Simulation summary

At the DFT-r2SCAN level, α-Nb$_{2}$C [No. 62] (at 600 K) shows a 50% quantile of the κ$_{L}$-weighted phonon frequency distribution of 147 1/cm and a 90% quantile of the κ$_{L}$-weighted phonon frequency distribution of 213 1/cm.

According to r2SCAN+U, Sr2FeScO5 [Cmc21] (at 300 K) has a 50% quantile of the κ$_{L}$-weighted phonon frequency distribution of 66 1/cm and a 90% quantile of the κ$_{L}$-weighted phonon frequency distribution of 222 1/cm.

At the DFT-r2SCAN level, T′-Pr2CuO4 [I4/mmm] (at 600 K) shows a 50% quantile of the κ$_{L}$-weighted phonon frequency distribution of 89 1/cm and a 90% quantile of the κ$_{L}$-weighted phonon frequency distribution of 412 1/cm.

According to DFT-r2SCAN, ZrAsO$_{4}$ [No. 8] (at 600 K) has a 50% quantile of the κ$_{L}$-weighted phonon frequency distribution of 60 1/cm and a 90% quantile of the κ$_{L}$-weighted phonon frequency distribution of 231 1/cm.

According to DFT-r2SCAN, SrMn$_{2}$S$_{4}$ [No. 43] (at 600 K) has a 50% quantile of the κ$_{L}$-weighted phonon frequency distribution of 39 1/cm and a 90% quantile of the κ$_{L}$-weighted phonon frequency distribution of 113 1/cm.

According to DFT-r2SCAN, SrCaCu$_{2}$F$_{8}$ [No. 82] (at 300 K) has a 50% quantile of the κ$_{L}$-weighted phonon frequency distribution of 47 1/cm and a 90% quantile of the κ$_{L}$-weighted phonon frequency distribution of 170 1/cm.

According to DFT-r2SCAN, Mg$_{30}$CdZnO$_{32}$ [No. 123] (at 300 K) has a 50% quantile of the κ$_{L}$-weighted phonon frequency distribution of 67 1/cm and a 90% quantile of the κ$_{L}$-weighted phonon frequency distribution of 286 1/cm.

According to DFT-r2SCAN, Ir$_{5}$Sn$_{7}$ [No. 107] (at 600 K) has a 50% quantile of the κ$_{L}$-weighted phonon frequency distribution of 39 1/cm and a 90% quantile of the κ$_{L}$-weighted phonon frequency distribution of 99 1/cm.

According to DFT-r2SCAN, Na2CuF4 [P21/c] (at 300 K) has a 50% quantile of the κ$_{L}$-weighted phonon frequency distribution of 66 1/cm and a 90% quantile of the κ$_{L}$-weighted phonon frequency distribution of 214 1/cm.

According to r2SCAN+rVV10, MgBeTe$_{2}$ [No. 31] (at 300 K) has a 50% quantile of the κ$_{L}$-weighted phonon frequency distribution of 46 1/cm and a 90% quantile of the κ$_{L}$-weighted phonon frequency distribution of 98 1/cm.

At the r2SCAN+rVV10 level, Rb2CoS2 [Ibam] (at 300 K) shows a 50% quantile of the κ$_{L}$-weighted phonon frequency distribution of 34 1/cm and a 90% quantile of the κ$_{L}$-weighted phonon frequency distribution of 105 1/cm.

According to r2SCAN+rVV10, Ba3Mg2Cu2Sb4 [P-3m1] (at 300 K) has a 50% quantile of the κ$_{L}$-weighted phonon frequency distribution of 50 1/cm and a 90% quantile of the κ$_{L}$-weighted phonon frequency distribution of 98 1/cm.

At the r2SCAN+U level, LiMnVF$_{6}$ [No. 150] (at 300 K) shows a 50% quantile of the κ$_{L}$-weighted phonon frequency distribution of 55 1/cm and a 90% quantile of the κ$_{L}$-weighted phonon frequency distribution of 162 1/cm.

According to DFT-r2SCAN, Zn$_{3}$Se$_{2}$S [No. 9] (at 600 K) has a 50% quantile of the κ$_{L}$-weighted phonon frequency distribution of 38 1/cm and a 90% quantile of the κ$_{L}$-weighted phonon frequency distribution of 87 1/cm.

At the DFT-r2SCAN level, Li$_{3}$VO$_{4}$ [No. 62] (at 300 K) shows a 50% quantile of the κ$_{L}$-weighted phonon frequency distribution of 78 1/cm and a 90% quantile of the κ$_{L}$-weighted phonon frequency distribution of 185 1/cm.

At the r2SCAN+U level, maricite NaFePO$_{4}$ (at 300 K) shows a 50% quantile of the κ$_{L}$-weighted phonon frequency distribution of 74 1/cm and a 90% quantile of the κ$_{L}$-weighted phonon frequency distribution of 201 1/cm.

According to DFT-r2SCAN, Zn$_{3}$(AsO$_{4}$)$_{2}$ [No. 14] (at 300 K) has a 50% quantile of the κ$_{L}$-weighted phonon frequency distribution of 41 1/cm and a 90% quantile of the κ$_{L}$-weighted phonon frequency distribution of 206 1/cm.

According to r2SCAN+rVV10, CuYSrTe₂Se [Cmcm, orthorhombic] (at 300 K) has a 50% quantile of the κ$_{L}$-weighted phonon frequency distribution of 41 1/cm and a 90% quantile of the κ$_{L}$-weighted phonon frequency distribution of 112 1/cm.

At the r2SCAN+rVV10 level, Ba$_{2}$InSbO [No. 11] (at 300 K) shows a 50% quantile of the κ$_{L}$-weighted phonon frequency distribution of 35 1/cm and a 90% quantile of the κ$_{L}$-weighted phonon frequency distribution of 92 1/cm.

At the DFT-r2SCAN level, benitoite-type BaTiSi$_{3}$O$_{9}$ (at 300 K) shows a 50% quantile of the κ$_{L}$-weighted phonon frequency distribution of 78 1/cm and a 90% quantile of the κ$_{L}$-weighted phonon frequency distribution of 337 1/cm.

At the r2SCAN+rVV10 level, KBa$_{4}$Sb$_{3}$O [No. 140] (at 300 K) shows a 50% quantile of the κ$_{L}$-weighted phonon frequency distribution of 31 1/cm and a 90% quantile of the κ$_{L}$-weighted phonon frequency distribution of 106 1/cm.

At the DFT-r2SCAN level, marcasite-type RuTe$_{2}$ (at 300 K) shows a 50% quantile of the κ$_{L}$-weighted phonon frequency distribution of 78 1/cm and a 90% quantile of the κ$_{L}$-weighted phonon frequency distribution of 148 1/cm.

According to DFT-r2SCAN, CdAlIO$_{6}$ [No. 163] (at 600 K) has a 50% quantile of the κ$_{L}$-weighted phonon frequency distribution of 70 1/cm and a 90% quantile of the κ$_{L}$-weighted phonon frequency distribution of 279 1/cm.

At the DFT-r2SCAN level, Ba$_{2}$ZrSnO$_{6}$ [No. 225] (at 600 K) shows a 50% quantile of the κ$_{L}$-weighted phonon frequency distribution of 92 1/cm and a 90% quantile of the κ$_{L}$-weighted phonon frequency distribution of 302 1/cm.